r2SCAN's bands fitted to HSE06's (without spin-orbit coupling) gives PbSb2Te4 (R-3m) (temperature: 600, bands: hse06, carriers: holes, doping: 19) a band gap of the bands used, in HSE06 of 0.62 eV. r2SCAN's bands fitted to HSE06's (without spin-orbit coupling) gives ordered AgGaTe0.5S1.5 (C2) (temperature: 600, bands: hse06, carriers: holes, doping: 19) a band gap of the bands used, in HSE06 of 1.92 eV. r2SCAN's bands fitted to HSE06's (without spin-orbit coupling) gives Sc2GeI2 (R-3m) (temperature: 900, bands: hse06, carriers: holes, doping: 19) a band gap of the bands used, in HSE06 of 0.41 eV. r2SCAN's bands fitted to HSE06's (without spin-orbit coupling) predicts that AgAlHg2Te4 (I-42m) (temperature: 300, bands: hse06, carriers: electrons, doping: 19) has a band gap of the bands used, in HSE06 of 0.92 eV. r2SCAN's bands fitted to HSE06's (without spin-orbit coupling) predicts that Mo2O9Ra3 (R-3c) (temperature: 900, bands: hse06, carriers: electrons, doping: 19) has a band gap of the bands used, in HSE06 of 4.20 eV. r2SCAN's bands fitted to HSE06's (without spin-orbit coupling) gives stannite CuZn2GaSe4 (I-42m) (temperature: 600, bands: hse06, carriers: holes, doping: 19) a band gap of the bands used, in HSE06 of 1.80 eV. r2SCAN's bands fitted to HSE06's (without spin-orbit coupling) predicts that BeO2Zn (I-42d) (temperature: 300, bands: hse06, carriers: electrons, doping: 19) has a band gap of the bands used, in HSE06 of 4.60 eV. r2SCAN's bands fitted to HSE06's (without spin-orbit coupling) gives BeNaSb (P6_3/mmc) (temperature: 900, bands: hse06, carriers: holes, doping: 19) a band gap of the bands used, in HSE06 of 1.49 eV. r2SCAN's bands fitted to HSE06's (without spin-orbit coupling) predicts that ordered Hg0.2Cd0.8Te (R3m) (temperature: 600, bands: hse06, carriers: holes, doping: 19) has a band gap of the bands used, in HSE06 of 1.05 eV. r2SCAN's bands fitted to HSE06's (without spin-orbit coupling) gives Na3TeF (Pm-3m) (temperature: 900, bands: hse06, carriers: electrons, doping: 19) a band gap of the bands used, in HSE06 of 3.29 eV. r2SCAN's bands fitted to HSE06's (without spin-orbit coupling) predicts that CuGa5Te8 (P-42m) (temperature: 600, bands: hse06, carriers: holes, doping: 19) has a band gap of the bands used, in HSE06 of 1.02 eV. r2SCAN's bands fitted to HSE06's (without spin-orbit coupling) gives MgCd3Se4 (P-43m) (temperature: 600, bands: hse06, carriers: holes, doping: 19) a band gap of the bands used, in HSE06 of 2.04 eV. r2SCAN's bands fitted to HSE06's (without spin-orbit coupling) gives AgBaFSe (P4/nmm) (temperature: 300, bands: hse06, carriers: electrons, doping: 19) a band gap of the bands used, in HSE06 of 2.27 eV. r2SCAN's bands fitted to HSE06's (without spin-orbit coupling) gives CdAlBiTe (R3m) (temperature: 900, bands: hse06, carriers: electrons, doping: 19) a band gap of the bands used, in HSE06 of 0.64 eV. r2SCAN's bands fitted to HSE06's (without spin-orbit coupling) predicts that Ba4Bi2O (I4mm) (temperature: 600, bands: hse06, carriers: holes, doping: 19) has a band gap of the bands used, in HSE06 of 1.11 eV. r2SCAN's bands fitted to HSE06's (without spin-orbit coupling) predicts that Bi2S2Te (R-3m) (temperature: 600, bands: hse06, carriers: electrons, doping: 19) has a band gap of the bands used, in HSE06 of 1.67 eV.